Calculations on LaGeSi (I41md) with DFT-r2SCAN yield an E_form of -0.70 eV per atom. With DFT-r2SCAN, we obtain for NiAgIn4 (P4/nbm) an E_form of -0.07 eV per atom.